Calculated properties

Compound & Case & Method & Remark & Result \\
\hline
YCu5(10-10) [P6/mmm]/TiO2(101) [I4_1/amd] interface & - & r2SCAN+rVV10 & this method failed a lab check: work of separation & work of separation 1.92 J/m² \\
LaScO3(100) [Pnma]/Ta(110) [Im-3m] interface & - & r2SCAN+rVV10 & this method missed its lab check & static permittivity of the film's bulk crystal along the normal 28.2; electronic permittivity of the film's bulk crystal along the normal 4.65 \\
NiSb in contact with AlGaN2(0001) & - & r2SCAN with HSE06 band edges & this method failed its lab check & electron barrier 1.70 eV; hole barrier 2.48 eV \\
AlAs0.75P0.25/GaAs on GaAs(001) & - & HSE06 with spin–orbit coupling & - & electron barrier from the first layer into the second 0.035 eV; hole barrier from the first layer into the second -0.671 eV; theoretical first layer's gap 1.941 eV; theoretical second layer's gap 1.304 eV \\
I4/mcm Ni2B(110) on Cmcm TlI(010) & - & r2SCAN+rVV10 with HSE06 band edges & this method failed a lab check: a barrier's change between two metals on one substrate & hole barrier 1.57 eV \\
substitutional Sn on the Ge site at the GeO2/Ge(001) interface & 1.55×10¹⁴ per cm² & r2SCAN meta-GGA & energies inside the oxide are probably several eV too high; an idealized interface; this method failed its lab check & energy relative to the main interface site (in place of Ge, in the interior of Ge) 0.08 eV; energy relative to the main interface site (in place of Ge, in the sixth atomic layer of Ge) 0.06 eV; energy relative to the main interface site (in place of Ge, in the third atomic layer of Ge) 0.00 eV; energy relative to the main interface site (in place of Ge, in the second atomic layer of Ge) 0.11 eV; energy relative to the main interface site (in place of Ge, in the first atomic layer of Ge) 0.12 eV; energy relative to the main interface site (in place of Ge, in the interior of GeO2) 0.63 eV \\
W(110) on YOF(0001) (rhombohedral oxyfluoride structure) & - & r2SCAN+rVV10 & - & spacing 2.25 Å \\
P in place of Si at the interface of Sc3Si5(11-20) on Si(001) & 1.12×10¹⁴ per cm² & HSE06 hybrid DFT & an idealized interface; the same calculation in r2SCAN failed its lab check & energy relative to the main interface site (in place of Si, in the interior of Si) 1.40 eV; energy relative to the main interface site (in place of Si, in the third atomic layer of Si) 0.80 eV; energy relative to the main interface site (in place of Si, in the third atomic layer of Sc3Si5) 0.00 eV; energy relative to the main interface site (in place of Si, in the interior of Sc3Si5) 0.61 eV \\
Sb(0001)–HfGeO4(112) (scheelite structure) interface & - & r2SCAN+rVV10 & this method failed a lab check: a work of adhesion's change between two substrates & work of separation 0.60 J/m²; work of adhesion (at most twice the metal's surface energy) 0.60 J/m²; contact angle 7 degrees \\
β-Ga2O3–β-Al0.5In0.25Ga1.25O3 heterointerface grown on β-Al0.25Ga1.75O3(010) & - & a dielectric-dependent hybrid with spin–orbit coupling & - & electron barrier from the first layer into the second 0.217 eV; theoretical first layer's gap 5.107 eV; theoretical second layer's gap 5.194 eV \\
CuAu(101) on MoSi-ended Mo3Si(001) (A15 structure) & - & r2SCAN+rVV10 & - & work of separation 2.98 J/m²; work of adhesion (at most twice the metal's surface energy) 2.81 J/m²; contact angle 0 degrees; spacing 2.18 Å \\
Ni(001)–YAlO3(001) (orthorhombic perovskite structure) interface & - & r2SCAN+rVV10 & this method failed a lab check: a work of adhesion's change between two substrates & work of separation 1.77 J/m²; work of adhesion (at most twice the metal's surface energy) 1.77 J/m²; contact angle 113 degrees \\
BaZrO3(110) [Pm-3m]/LaYO3(100) [Pnma] interface & - & r2SCAN+rVV10 & - & work of separation 2.73 J/m²; shortest distance across 2.11 Å; interface dipole 0.42 eV \\
Cr5B3(001) [I4/mcm]/AlGa3N4(010) [Cm] [wurtzite (11-20)] interface & - & r2SCAN+rVV10 & - & shortest distance across 1.96 Å; interface dipole 0.46 eV \\
Al_Si substitutional impurity at the CoSi2(110)∥Si(110) interface & 1.59×10¹⁴ per cm² & r2SCAN meta-GGA & the contact is strongly strained; an idealized interface; this method failed its lab check & energy relative to the main interface site (in place of Si, in the interior of CoSi2) 0.32 eV \\
LaCuO3(10-14) [R-3c]/Cs2Se3(010) [Cmc2_1] interface & - & r2SCAN+rVV10 & - & shortest distance across 2.03 Å; interface dipole 2.74 eV \\